Simulation summary

r²SCAN predicts that CoCuSb₂ [P3̄m1] has an absorption cross section per unit volume of a small sphere in water from 400 to 700 nm of 15 μm²/μm³ and an absorption cross section per unit volume of a small sphere in water from 700 to 1350 nm of 5.0 μm²/μm³.

r²SCAN gives PtCu₄Au₃ [I4/mmm] an absorption cross section per unit volume of a small sphere in water from 400 to 700 nm of 23 μm²/μm³ and an absorption cross section per unit volume of a small sphere in water from 700 to 1350 nm of 3.9 μm²/μm³.

r²SCAN predicts that V₃W [Fm3̄m] has an absorption cross section per unit volume of a small sphere in water from 400 to 700 nm of 11 μm²/μm³ and an absorption cross section per unit volume of a small sphere in water from 700 to 1350 nm of 5.1 μm²/μm³.

r²SCAN gives Hf₂AuGa₃ [Cm] an absorption cross section per unit volume of a small sphere in water from 400 to 700 nm of 12 μm²/μm³ and an absorption cross section per unit volume of a small sphere in water from 700 to 1350 nm of 5.5 μm²/μm³.

r²SCAN gives Nb₆VRh [Pm3̄] an absorption cross section per unit volume of a small sphere in water from 400 to 700 nm of 10 μm²/μm³ and an absorption cross section per unit volume of a small sphere in water from 700 to 1350 nm of 2.8 μm²/μm³.

r²SCAN predicts that Sc₂Co₃Zn [R3̄m] has an absorption cross section per unit volume of a small sphere in water from 400 to 700 nm of 15 μm²/μm³ and an absorption cross section per unit volume of a small sphere in water from 700 to 1350 nm of 5.1 μm²/μm³.

r²SCAN predicts that La₃Ir₂Cu₄ [C2/m] has an absorption cross section per unit volume of a small sphere in water from 400 to 700 nm of 13 μm²/μm³ and an absorption cross section per unit volume of a small sphere in water from 700 to 1350 nm of 5.4 μm²/μm³.

r²SCAN predicts that Y₂RuCu [Fm3̄m] has an absorption cross section per unit volume of a small sphere in water from 400 to 700 nm of 21 μm²/μm³ and an absorption cross section per unit volume of a small sphere in water from 700 to 1350 nm of 5.8 μm²/μm³.

r²SCAN gives Sr₂PdPt [Fm3̄m] an absorption cross section per unit volume of a small sphere in water from 400 to 700 nm of 26 μm²/μm³ and an absorption cross section per unit volume of a small sphere in water from 700 to 1350 nm of 4.5 μm²/μm³.

r²SCAN gives NbPdPt [Cmcm] an absorption cross section per unit volume of a small sphere in water from 400 to 700 nm of 10 μm²/μm³ and an absorption cross section per unit volume of a small sphere in water from 700 to 1350 nm of 4.5 μm²/μm³.

r²SCAN gives Y₃Ni₂AuIn₃ [P6̄2m] an absorption cross section per unit volume of a small sphere in water from 400 to 700 nm of 16 μm²/μm³ and an absorption cross section per unit volume of a small sphere in water from 700 to 1350 nm of 4.9 μm²/μm³.

r²SCAN+rVV10 predicts that Tl₂CuAuSe₄ [I4̄] has an absorption cross section per unit volume of a small sphere in water from 400 to 700 nm of 17 μm²/μm³ and an absorption cross section per unit volume of a small sphere in water from 700 to 1350 nm of 7.5 μm²/μm³.

r²SCAN predicts that TaVB₄ [P6/mmm] has an absorption cross section per unit volume of a small sphere in water from 400 to 700 nm of 21 μm²/μm³ and an absorption cross section per unit volume of a small sphere in water from 700 to 1350 nm of 2.8 μm²/μm³.

r²SCAN gives Mg8IrGe2 [C2/m] an absorption cross section per unit volume of a small sphere in water from 400 to 700 nm of 10 μm²/μm³ and an absorption cross section per unit volume of a small sphere in water from 700 to 1350 nm of 3.3 μm²/μm³.

r²SCAN predicts that Cu₄Au₄Zn₃ [Immm] has an absorption cross section per unit volume of a small sphere in water from 400 to 700 nm of 27 μm²/μm³ and an absorption cross section per unit volume of a small sphere in water from 700 to 1350 nm of 1.2 μm²/μm³.

r²SCAN gives V2MnCoIr2Ga2 [P-4m2] an absorption cross section per unit volume of a small sphere in water from 400 to 700 nm of 9.5 μm²/μm³ and an absorption cross section per unit volume of a small sphere in water from 700 to 1350 nm of 5.3 μm²/μm³.

r²SCAN gives LaIr₄In [F4̄3m] an absorption cross section per unit volume of a small sphere in water from 400 to 700 nm of 13 μm²/μm³ and an absorption cross section per unit volume of a small sphere in water from 700 to 1350 nm of 3.6 μm²/μm³.

r²SCAN gives η-Cu₂In an absorption cross section per unit volume of a small sphere in water from 400 to 700 nm of 11 μm²/μm³ and an absorption cross section per unit volume of a small sphere in water from 700 to 1350 nm of 4.9 μm²/μm³.

r²SCAN predicts that Cu₄Zn₄Ga [I4/mmm] has an absorption cross section per unit volume of a small sphere in water from 400 to 700 nm of 15 μm²/μm³ and an absorption cross section per unit volume of a small sphere in water from 700 to 1350 nm of 2.6 μm²/μm³.

r²SCAN gives CaMgCu₂Si₂ [P3̄m1] an absorption cross section per unit volume of a small sphere in water from 400 to 700 nm of 15 μm²/μm³ and an absorption cross section per unit volume of a small sphere in water from 700 to 1350 nm of 9.5 μm²/μm³.

r²SCAN predicts that ZrAgAl [Cmcm] has an absorption cross section per unit volume of a small sphere in water from 400 to 700 nm of 14 μm²/μm³ and an absorption cross section per unit volume of a small sphere in water from 700 to 1350 nm of 3.9 μm²/μm³.

r²SCAN predicts that Ag₇Zn₂GaSn₂ [Cmmm] has an absorption cross section per unit volume of a small sphere in water from 400 to 700 nm of 16 μm²/μm³ and an absorption cross section per unit volume of a small sphere in water from 700 to 1350 nm of 2.2 μm²/μm³.

r²SCAN predicts that Zr4Nb3 [P21/m] has an absorption cross section per unit volume of a small sphere in water from 400 to 700 nm of 16 μm²/μm³ and an absorption cross section per unit volume of a small sphere in water from 700 to 1350 nm of 3.6 μm²/μm³.

r²SCAN+rVV10 predicts that Ca2RhP [R3m] has an absorption cross section per unit volume of a small sphere in water from 400 to 700 nm of 38 μm²/μm³ and an absorption cross section per unit volume of a small sphere in water from 700 to 1350 nm of 5.9 μm²/μm³.

r²SCAN predicts that Au₄Zn₈Ga [Pmm2] has an absorption cross section per unit volume of a small sphere in water from 400 to 700 nm of 14 μm²/μm³ and an absorption cross section per unit volume of a small sphere in water from 700 to 1350 nm of 2.7 μm²/μm³.

r²SCAN+rVV10 predicts that Ag2SbAsTe4 [P2/m] has an absorption cross section per unit volume of a small sphere in water from 400 to 700 nm of 5.7 μm²/μm³ and an absorption cross section per unit volume of a small sphere in water from 700 to 1350 nm of 1.5 μm²/μm³.

r²SCAN gives Ba₆PdPtIn [P312] an absorption cross section per unit volume of a small sphere in water from 400 to 700 nm of 42 μm²/μm³ and an absorption cross section per unit volume of a small sphere in water from 700 to 1350 nm of 8.8 μm²/μm³.

r²SCAN predicts that Yb3Zn11 [Immm] has an absorption cross section per unit volume of a small sphere in water from 400 to 700 nm of 15 μm²/μm³ and an absorption cross section per unit volume of a small sphere in water from 700 to 1350 nm of 3.6 μm²/μm³.

r²SCAN predicts that Cu₃Ga₄ [C2/m] has an absorption cross section per unit volume of a small sphere in water from 400 to 700 nm of 9.4 μm²/μm³ and an absorption cross section per unit volume of a small sphere in water from 700 to 1350 nm of 2.8 μm²/μm³.

r²SCAN gives Y₃Mg₇Pt₄ [C2/m] an absorption cross section per unit volume of a small sphere in water from 400 to 700 nm of 25 μm²/μm³ and an absorption cross section per unit volume of a small sphere in water from 700 to 1350 nm of 4.6 μm²/μm³.

r²SCAN predicts that Ta₆W₅Mo [Immm] has an absorption cross section per unit volume of a small sphere in water from 400 to 700 nm of 14 μm²/μm³ and an absorption cross section per unit volume of a small sphere in water from 700 to 1350 nm of 4.5 μm²/μm³.

r²SCAN gives La₃MgAl₂O₉ [P3̄m1] an absorption cross section per unit volume of a small sphere in water from 400 to 700 nm of 0.98 μm²/μm³ and an absorption cross section per unit volume of a small sphere in water from 700 to 1350 nm of 12 μm²/μm³.